MgNiPt2 (P4/mmm, tetragonal) by r2SCAN meta-GGA -> bulk modulus K 182 GPa
C16H12CoN2O4 (Cc, monoclinic) by r2SCAN+rVV10 -> valence-band hole effective mass at an angle of 2° to c 4.6 m_e, valence-band hole effective mass at an angle of 2° to the reciprocal axis a* 8.6 m_e, b-axis hole mass m_h,b 9.9 m_e
Y2Pt6B (R-3m) by r2SCAN meta-GGA -> colour parameter L* 81, a* (CIELAB colour) -1, CIE 1976 b* coordinate -1, chroma in the CIE L*a*b* colour space 1
Ag2CdSnTe2Se2 (Fmm2, orthorhombic) by r2SCAN+rVV10 -> Pugh's ductility index (B/G) 3.98, longitudinal elastic wave velocity (v_l) 3.27 km s⁻¹, shear wave velocity 1.42 km s⁻¹, Debye-averaged speed of sound 1.60 km s⁻¹, Debye temperature 153 K, minimum lattice thermal conductivity 0.35 W/m·K
CePt2B (P6222) by r2SCAN meta-GGA -> Ce 5d projected DOS at the Fermi level (states/eV per Ce atom) 0.37, Ce 4f projected DOS at the Fermi level (states/eV per Ce atom) 0.51, Pt 5d projected DOS at the Fermi level (states/eV per Pt atom) 0.11, B 2p projected DOS at the Fermi level (states/eV per B atom) 0.17
KMgRuCl6 (P312, trigonal) by r2SCAN+rVV10 -> hull distance 29 meV/atom, cohesive energy per atom 3.53 eV atom⁻¹, mass density 2.68 g/cm³
Ag2WS4 (P-42m, tetragonal) by r2SCAN+rVV10 -> 4d-projected electron count per Ag site in the occupied bands 9.7, centre of gravity of the occupied Ag 4d states with respect to the top of the valence band -4.12 eV, 5d-projected electron count per W site in the occupied bands 4.7, 3p-projected electron count per S site in the occupied bands 4.5, centre of gravity of the occupied S 3p states with respect to the top of the valence band -3.23 eV
VOF3 (P21/c, monoclinic) by r2SCAN+rVV10 shifted to the HSE06 gap -> n(589 nm) at 42° from c 1.68, 589 nm refractive index along an indicatrix axis inclined at 43° to a 1.80, index of refraction along b at a wavelength of 589 nm 1.89
HgGaSCl (P3m1) by r2SCAN+rVV10 -> minimum gallium–chlorine bond distance d_min 2.12 Å, minimum gallium–sulfur bond distance d_min 2.31 Å, minimum mercury–chlorine bond distance d_min 3.57 Å
Li2AgMnCl6 (P1, triclinic) by r2SCAN+U -> plasma energy ħω_p 0.96 eV, Fermi velocity v_F (rms) 2.28 ×10⁵ m/s, ρ_0 × λ 126 ×10⁻¹⁶ Ω m², lowest Drude plasma frequency 0.77 eV, highest plasma frequency ω_p in any direction 1.10 eV, ρλ along the most favorable axis 98.6 ×10⁻¹⁶ Ω m²
FrAlF4·2H2O (C2/c) by r2SCAN meta-GGA -> electron effective mass in a direction tilted 9 degrees from the perpendicular to the ab plane 0.44 m_e, electron effective mass in a direction tilted 9 degrees from the a axis 0.46 m_e, electron effective mass along the b axis 0.50 m_e
SrLaZnGa (F-43m) by r2SCAN meta-GGA -> N(E_F) 0.45 per eV per atom
YF3 (P63cm, hexagonal) by r2SCAN shifted to the HSE06 gap -> index of refraction at 589 nm for light polarized perpendicular to the c-axis 1.60, refractive index along the c axis at 589 nm 1.59; vs experiment: YF3 (Pnma): refractive index 1.46 (at 2500 nm)
BaAu2Ga3 (C2/m, monoclinic) by r2SCAN meta-GGA -> Ba 5d projected DOS at the Fermi level (states/eV per Ba atom) 0.59, Au 5d projected DOS at the Fermi level (states/eV per Au atom) 0.098, Ga 4s projected DOS at the Fermi level (states/eV per Ga atom) 0.058, Ga 4p projected DOS at the Fermi level (states/eV per Ga atom) 0.45
Ta13Mo3 (Amm2, orthorhombic) by r2SCAN meta-GGA -> bare Drude plasma energy 6.96 eV, lowest of the three principal unscreened plasma energies 6.85 eV, lowest bulk plasmon energy 22.70 eV, negative of the ratio of the real to the imaginary part of the permittivity at 633 nm 0.04, solar absorptance α_s (opaque) 34 %, visible light transmission (VLT) through a 10 nm film 27 %
Y8ZnTe4Se3 (R-3m, rhombohedral) by r2SCAN+rVV10 -> N(E_F) 0.47 per eV per atom